DFT results

With PBEsol on r2SCAN geometries, we obtain for Au diffusing interstitially in NiSi (space group #62) (axes b < a < c) (remark: not checked against measurements) a migration energy along [010] of 2.44 eV, an in-plane migration barrier, (100) plane of 2.68 eV, an activation energy for migration in three dimensions of 2.70 eV and a solution energy at the highest saddle point, relative to bulk Au of 4.63 eV.

With r2SCAN, we obtain for an O atom (bonded to 4 Zn; 3.63 Å from the defect) at an O vacancy holding two H (charge 0; as two H on metals; the missing O was bonded to 4 Zn; nearest metals Zn at 1.9 Å, Zn at 2.0 Å, Zn at 2.1 Å, Zn at 2.1 Å and Zn at 3.7 Å) in a-InGaZnO (In:Ga:Zn = 1:1:4) (remark: such values missed their lab check; a learned potential made the glass; includes a lasting rearrangement of the glass) a nuclear quadrupole coupling constant C_Q of ¹⁷O of 0.61 MHz and an EFG tensor asymmetry of 0.75.

With RPBE//r2SCAN+rVV10, we obtain for the etch step (*O)3SiF + HF(g) + H2O(g) → (*O)2SiF2 + *OH + H2O(g) (HF breaking the Si-O back bond, with H2O as the proton's relay) on non-crystalline SiO2 with free OH at an areal density of 1.4 nm⁻² (at the Si that starts bonded to F at 1.58, O at 1.62, O at 1.64 and O at 1.66 Å, whose 1.66 Å bond breaks, 1.45 nm² cell) (remark: r2SCAN+rVV10 missed its lab check on barriers; one patch of a glass that a learned potential made; one site of one small amorphous model; other bonds change too; the surface is metastable, as it has a lower form) an overall activation barrier including desorption (largest uphill energy difference from any state to a later one) of 0.57 eV.

With transition-state theory on optB88-vdW//r2SCAN+rVV10, we obtain for the reaction MoCp2H2 → C10H11Mo* + H* (by C-H scission; MoCp2H2 = bis(cyclopentadienyl)dihydridomolybdenum) on bare Co(0001) surface (0.84 nm² cell, gas at 10 Pa) (remark: r2SCAN+rVV10 missed its lab check on sticking probabilities; a higher saddle may lie on the way; crowded by its periodic images; the adsorbed molecule has a nearly broken bond; with estimated vibrations) a common logarithm of the forward reaction rate coefficient (per second, from the adsorbed state) at 250 °C of 8.3.

With HSE06 on r2SCAN geometries, we obtain for a Ga atom (neighbours O at 1.78, 1.84 and 1.87 Å; nearest metal Zn at 2.71 Å; 1.93 Å from the defect) with the most spin in its sphere at an O vacancy holding two H (charge +1; as H2; the missing O was bonded to 2 Ga and 2 Zn; nearest metals Ga at 1.9 Å, Zn at 2.4 Å, Zn at 3.0 Å, Zn at 3.0 Å and Ga at 3.1 Å) in amorphous Ga-Zn oxide (Ga:Zn = 1:1) (remark: not checked against measurements; a learned potential made the glass; this method's Ga and In couplings were 30 to 70% too small in two measured radicals; the isotropic part lacks core polarization; this form is never the stable one in HSE06) an A_iso(⁶⁹Ga) of 1388 MHz, a smallest-magnitude ⁶⁹Ga A-tensor principal value of 1326 MHz, an intermediate-magnitude ⁶⁹Ga A-tensor principal component of 1332 MHz and a principal ⁶⁹Ga hyperfine coupling constant of largest magnitude of 1505 MHz.

With r2SCAN+rVV10, we obtain for a free-standing (011) film of 8 cation layers cut from monoclinic (P21/c) HfO2 (with 1 × (O replaced by NH) on each face per 37 Å² cell) (remark: not checked against measurements) an avg. bond length (cation layer no. 1 from the surface, top/bottom avg.) of 2.077 Å, an avg. bond length (cation layer no. 2 from the surface, top/bottom avg.) of 2.120 Å, an avg. bond length (cation layer no. 3 from the surface, top/bottom avg.) of 2.125 Å and an avg. bond length (cation layer no. 4 from the surface, top/bottom avg.) of 2.128 Å.

Calculations on Nb3Au2 (space group I4/mmm) (r2SCAN structure) with r2SCAN + Boltzmann transport with a constant relaxation time (remark: this method missed its lab check on Hall coefficients for a constant mean free path) yield a low-field ordinary Hall constant at 295 K for a field applied along the a direction (positive if hole-like) of 2.28 ×10⁻¹⁰ m³/C, a low-field ordinary RH (295 K, H ∥ c) of 1.68 ×10⁻¹⁰ m³/C and an orientation-averaged normal Hall coefficient at 295 K (low field, negative for n-type conduction) of 2.08 ×10⁻¹⁰ m³/C.

Calculations on the aqueous conversion of [RuO2F2(H2O)] (trigonal bipyramidal, triplet) to [RuOF2(OH)2] (trigonal bipyramidal, singlet) (balanced by liquid water) with ωB97M-V/SMD//B3LYP-D4 with no outer waters (remark: not checked against measurements) yield a standard ΔG at 25 °C of 6.6 kJ/mol.

With r2SCAN+rVV10, we obtain for Ga-doped tetragonal (P42/nmc) ZrO2 with Ga on 12.5% of cation sites and compensating vacancies on 3.12% of O sites (stress-free, one quasi-random Zr28Ga4O62 cell) (remark: the tetragonal cell is distorted, and is tetragonal only on average) a cell volume normalized per cation site of 33.25 Å3.

Calculations on interstitial H next to interstitial H in MgO (space group Fm-3m) (charge -1, spin 1/2, about D2h symmetry, nucleus: Mg with 2 H at 1.76 Å and 4 O at 2.03 to 2.14 Å, 1.76 Å from the atom with the most spin, mean of 2 alike) with PBEsol on HSE06 geometries (remark: this charge is never the stable one; the sign means little, as η is near 1) yield a ²⁵Mg nuclear quadrupole coupling constant of -5.00 MHz.

With ωB97M-V//ωB97X-D3(BJ), we obtain for CrO2F⁺ formation from gas-phase CrO2F2 (e⁻ + CrO2F2 → CrO2F⁺ + F + 2e⁻) (remark: not checked against measurements) a thermochemical threshold Eth(0 K) of 15.26 eV.

Calculations on Sc-doped tetragonal (P42/nmc) Hf0.5Zr0.5O2 with Sc on 18.8% of cation sites and compensating vacancies on 4.69% of O sites (stress-free, one quasi-random Hf13Zr13Sc6O61 cell) with HSE06 (remark: not checked against measurements; the tetragonal cell is distorted, and is tetragonal only on average; nearer to cubic than to tetragonal) yield a mean high-frequency relative permittivity of 4.47.

With HSE06 on r2SCAN geometries, we obtain for an In atom (bonded to 4 O; to 5 O without the defect; 2.55 Å from the defect) at an O vacancy (charge +2; the missing O was bonded to 2 In and 1 Ga; nearest metals In at 2.4 Å, Ga at 2.5 Å, In at 2.6 Å, Ga at 3.2 Å and In at 3.4 Å) in InGaZnO4 in a low-density amorphous state at 5.24 g/cm³ (remark: such values missed their lab check, which had only other elements; a learned potential made the glass) an indium-115 quadrupolar coupling C_Q of 356 MHz.

Calculations on the product complex (PC) for the ligand exchange CrO2Cl2(g) + Zn(C2H5)2(g) → CrO2(C2H5)Cl(g) + Zn(C2H5)Cl(g) (singlet) with r2SCAN-D4//ωB97X-D3(BJ) (remark: not checked against measurements) yield a relative enthalpy at 298 K (vs. separated reactants) of -129.2 kJ/mol.

With ωB97M-V//ωB97X-D3(BJ), we obtain for the gas-phase dissociation In(NMe2)2⁻ → In(NMe2)⁻ + NMe2 (remark: not checked against measurements) a dissociation energy at 0 K of 2.52 eV.

Calculations on F in an interstitial position in RuAl (space group #221) (most stable site, F next to 2 Al and 2 Ru, F taken from HF with release of H2) with r2SCAN+rVV10 on rescaled r2SCAN geometries (remark: not checked against measurements) yield a heat of solution without zero-point correction of 3.68 eV and a zero-point-corrected dissolution energy (zero-point term from r²SCAN) of 3.63 eV.

Calculations on the reaction IrCp(CO)2* → IrCp(CO)* + CO* on Ir(111) with harmonic transition-state theory on r2SCAN+rVV10//rev-vdW-DF2 (remark: the same calculation in rev-vdW-DF2 missed its lab check on barriers) yield a base-10 logarithm of the forward reaction rate constant in s⁻¹ at 200 °C of 9.7, a base-10 logarithm of the forward reaction rate constant in s⁻¹ at 300 °C of 10.4, a base-10 logarithm of the forward reaction rate constant in s⁻¹ at 400 °C of 10.9, a log10 of the reverse reaction rate per site in s⁻¹ at unit coverages and 300 °C of 5.6 and a log10 of the reactive sticking probability at 300 °C of 0.0.

With transition-state theory on r2SCAN+rVV10, we obtain for the reaction SiH3(NiPr2) → SiH2(NiPr2)* + H* (SiH3(NiPr2) = (diisopropylamino)silane) on bare Mo(110) surface (1.12 nm² cell, gas at 10 Pa) (remark: this method missed its lab check on sticking probabilities; an upper limit; no saddle was found) a log10 of the reactive sticking probability at 250 °C of 0.0.

With HSE06 on r2SCAN geometries, we obtain for an O atom (bonded to 4 Ga; 3.54 Å from the defect) at interstitial H (charge +1; as a hydroxyl; nearest metals Ga at 2.4 Å, Ga at 2.6 Å, Ga at 2.6 Å, Ga at 3.1 Å and Ga at 3.4 Å) in non-crystalline Ga2O3 (remark: such values missed their lab check; a learned potential made the glass; includes a lasting rearrangement of the glass) a nuclear quadrupole coupling constant C_Q of ¹⁷O of -1.77 MHz.

Calculations on rutile-type TiO2 with 1 Sc on the Ti sublattice and 1 F on the O sublattice per 16-formula-unit cell (lowest arrangement found, stress-free, space group Cm, the ideal rutile cell's axes a ≤ b, single domain at 0 K and fixed strain) with PBEsol (remark: the same calculation in r2SCAN+rVV10 missed its lab check; a very soft mode makes the permittivity uncertain along one axis; functionals disagree on how polar it is; the cell is polar, so this may be a frozen ferroelectric's response; undoped rutile TiO2 comes out much too soft) yield an average static dielectric constant of 630, a zero-frequency relative permittivity along a of 610, a zero-frequency dielectric constant for E ∥ b of 610 and a c-axis static dielectric constant of 690.

With a collision-limit estimate on r2SCAN-D4//PBE0-D3(BJ), we obtain for the gas-phase reaction Sc(dmamp)3 → Sc(dmamp)2 + dmamp (dmamp: 1-dimethylamino-2-methyl-2-propoxo) (remark: not checked against measurements; the functionals disagree widely) an upper bound on log10(k∞/s⁻¹) at 200 °C of -30.7, an upper bound on log10(k∞/s⁻¹) at 300 °C of -21.4 and an upper bound on log10(k∞/s⁻¹) at 400 °C of -14.9.

With r2SCAN+rVV10, we obtain for Si0.5Ge0.5(100)-(2×1) with H-capped dimers (one H per dimer atom) and adsorbed HF (coverage 0.82 per nm², intact) (remark: not checked against measurements; one random arrangement of the alloy) an E_ads (negative for stable adsorption) of -0.24 eV.

With r2SCAN, we obtain for wurtzite AlN co-doped with Zn (25% of cation sites) and Hf (25% of cation sites) (stress-free, one quasi-random Al24Zn12Hf12N48 cell, uniform polarization reversal through the layered hexagonal structure) (remark: not checked against measurements) a polarization switching barrier of 125.2 meV per formula unit, a total energy change on polarization reversal with the dopant configuration frozen of -7.1 meV per formula unit and a spontaneous polarization Ps (half the switched charge along c) of 111.3 μC cm⁻².

Calculations on an In atom (bonded to 5 O; 3.85 Å from the defect) at an O vacancy holding one H (charge -1; as H on metal; the missing O was bonded to 4 In; nearest metals Ga at 1.6 Å, In at 2.2 Å, In at 2.3 Å, In at 2.6 Å and In at 3.7 Å) in amorphous oxide of In and Ga in the atomic ratio 3:1 with r2SCAN (remark: not checked against measurements; a learned potential made the glass; it may ionize in a larger cell; metals trap two of the electrons, and in HSE06 such forms are almost never as stable as charge +1; without the cell's charged background, about 0.2 eV higher per unit of positive charge; with the core hole its sign may differ) yield an initial-state In 1s core-level shift (CLS) from the mean In binding energy in the defect-free film of 0.54 eV and an initial-state In 1s core-level binding energy shift relative to the same atom in the defect-free structure of 0.41 eV.

With optB88-vdW//rev-vdW-DF2, we obtain for the reaction chain-C6* → CCCCC* + C* on Rh(111) (chain-C6: a chain of bare carbon atoms) (remark: not checked against measurements) an energy change of the surface reaction, each species adsorbed on its own of -0.08 eV.

Calculations on the EI fragmentation of gaseous Bi(SH) to Bi⁺ (Bi(SH) + e⁻ → Bi⁺ + SH + 2e⁻) with B2GP-PLYP-D3(BJ)//ωB97X-D3(BJ) (remark: not checked against measurements; an atom's spin-orbit lowering may be too small) yield a thermochemical threshold Eth(0 K) of 9.50 eV.

Calculations on Al-site Bi impurity at the 60° dislocation (b = 1/2⟨110⟩) in Al (space group #225) (Burgers vector 1/2⟨110⟩, line along ⟨110⟩, glide plane (111), one defect per 8.5 Å of line) with RPBE on PBEsol geometries (remark: the same calculation in r2SCAN missed its lab check) yield a binding energy to the dislocation (positive = attractive) of 0.76 eV.

With r2SCAN, we obtain for interstitial Al in amorphous W2N (relaxed from the largest voids, mean over sites) (remark: this method missed its lab check; a learned potential made the glass; other atoms move most in some hops; the glass settled further at some sites; single hops understate the barrier to diffusion) a lowest single-hop migration barrier of 1.77 eV and a saddle-point solution energy of the lowest-barrier hop vs. bulk Al of 1.70 eV.

Calculations on a rearranged form of hydroxylated hexagonal La2O3(0001), with OH, after adsorbing 3.3 HF per nm² (1.20 nm² cell) with r2SCAN+rVV10 (remark: a rebuilt layer, which a real surface needn't reach) yield a broken backbonds per supercell of 10.

Calculations on an In atom (with a share of the trapped electrons; neighbours O at 2.13, 2.23, 2.26 and 2.34 Å; nearest metal In at 2.85 Å; 2.78 Å from the defect) at interstitial H (charge -1; as a hydroxyl; nearest metals Zn at 2.6 Å, Ga at 2.6 Å, In at 2.8 Å, Ga at 2.9 Å and Zn at 3.3 Å) in amorphous In-Ga-Zn oxide (In:Ga:Zn = 3:2:1) with r2SCAN (remark: a learned potential made the glass; metals trap two of the electrons, and in HSE06 such forms are almost never as stable as charge +1; includes a lasting rearrangement of the glass) yield an increase in s-electron count within the atomic sphere relative to the same atom without the defect of 0.11.

Calculations on the hcp Ru(0001) / 1 atomic plane of rock-salt TiN(001) / hcp Ru(0001) junction (listed from the bottom up, matched at 16:11:16 surface cells, strained by up to 2.1%, each crystal's close-packed rows turned from the last one's by 4° then 4°) with r2SCAN (remark: an idealized interface; a layer is distorted or partly rebuilt; a lower structure may exist) yield a net sheet charge density of the lower Ru (Bader partitioning) of -0.6 e/nm², an areal Bader charge density of the TiN of 1.8 e/nm² and a net sheet charge density of the upper Ru (Bader partitioning) of -1.2 e/nm².

With r2SCAN, we obtain for a Ga atom occupying a Ge lattice site in tetragonal GeO2 a minimum Ga–O interatomic distance in charge state 0 of 1.89 Å and a displacement of Ga from the lattice site in charge state 0 of 0.08 Å.